Formula, Symmetry, Case, Theory, Remark, Result
CuKN2Ti, P-4m2, +1% biaxial strain in the (001) plane, PBE0, -, computed band gap 2.69 eV
CN5Ti6, P2/m, +2.25% shear strain between [010] and [100], DFT-LDA, -, density of states within about 0.4 eV of the Fermi level 0.375 states/eV per atom
ordered HgSe0.8Te0.2, Imm2, -, Stillinger-Weber (force field), -, lowest optical phonon at the zone centre (negative if imaginary) 35.72 cm⁻¹
ordered Si0.5Sn0.5, I-4m2, -, GGA-PBE, -, volume 21.9 Å³/atom
ordered CdTe0.5Se0.5, Cm, -1.5% uniaxial strain along [010], PET-MAD-S 1.6 (machine-learned potential), -, volume 31.8 Å³/atom
beta-BMo, Cmcm, at 5 GPa, r2SCAN meta-GGA, -, longest distance from B to its first shell of neighbours 1.838 Å; change in volume -1.495 %
ordered Mg0.375Zn0.625O, Pm, +2.25% shear strain between [001] and [010], PBE0@PBE, -, computed smallest direct gap 4.004 eV
Ce3In, Pm-3m, -, r2SCAN meta-GGA, -, net magnetic moment 0.98 μB/atom
CEuOSi, P3m1, -, GGA-PBEsol, -, net magnetic moment 1.54 μB/atom
O5TaV, P21/m, "-3% uniaxial strain along [100], other dimensions held", GGA-PBEsol, -, "hole mass (harmonic mean over directions) 2.146 m_e; energy relative to the unstrained cell 15.63 meV/atom; uniaxial stress, positive in tension -14.02 GPa"
ordered Mg0.5Cd0.5S, R3m, +2% biaxial strain in the (0001) plane, PET-OMat-S (machine-learned potential), without LO-TO splitting, highest zone-center phonon frequency 317 cm-1
CMn3V3, Fd-3m, -, GGA-PBE, -, net magnetic moment 0.30 μB/atom
ordered In0.75Ga0.25Te0.5Se0.5, P3m1, +0.5% biaxial strain in the (0001) plane, PBE+D3(BJ), -, volume 30.8 Å³/atom
AlCu2Ni, F-43m, -, revPBE, -, formation energy -0.27 eV/atom
ordered Ge0.25Si0.75, P2/m, +1.6% biaxial strain in the (001) plane, PET-MAD-S 1.6 (machine-learned potential), -, volume 21.3 Å³/atom
Si6Ta2Zr, C222, "-2.4% biaxial strain in the (010) plane, other dimensions held", r2SCAN meta-GGA, -, mean distance to the nearest neighbour 2.540 Å; shortest distance from Zr to its first shell of neighbours 2.610 Å; longest distance from Zr to its first shell of neighbours 2.876 Å
Cd2ZnS3, P3m1, -, GGA-PBE, -, density 4.472 g/cm³; mean distance to the nearest neighbour 2.456 Å; lattice constant a 4.063 Å; lattice constant c 10.04 Å; mean distance from the S site to its 4 nearest neighbours 2.497 Å
GeSSe, -, sheet, GGA-PBEsol, -, mean in-plane Young's modulus of the sheet 49.11 N/m
Mn4Co4CN, P4/mmm, -, BLYP, -, density of states at the Fermi level 0.959 states/eV per atom; spin polarisation near the Fermi level -45.44 %; largest spin moment on one atom 2.219 μB
ordered Ge0.4Si0.6, C2/m, +1% biaxial strain in the (001) plane, PET-MAD-S 1.6 (machine-learned potential), -, "energy relative to the unstrained cell 2.072 meV/atom; mean in-plane stress, positive in tension 1.524 GPa"
FeGeSi, Ima2, spins alternating (100) planes, GGA-PBEsol, -, density 6.787 g/cm³; mean distance to the nearest neighbour 2.414 Å
Ba4CoO8Ta, Cmmm, -, PBE+U, -, largest spin moment on one atom 3.060 μB
HfZr2TiO8, I-42m, "+3% uniaxial strain along [100], other dimensions held", r2SCAN meta-GGA, -, computed band gap 3.75 eV
RuS4Ta, P21/c, at 5 GPa, GGA-PBE, -, volume 16.4 Å³/atom